Calculated properties

Within r2SCAN+rVV10, a hexagonal MoS₂(0001)/cubic CdTe(111)B junction is found to have a work of separation of 0.34 J/m², a shortest distance across the interface of 2.98 Å and an interfacial dipole shift of -0.23 eV.
a tetragonal BaHfN₂(001)/α-GaGeTe(0001) junction was studied in r2SCAN+rVV10, where its work of separation equals 0.38 J/m², its shortest distance across the interface equals 3.62 Å and its interfacial dipole shift equals -1.82 eV.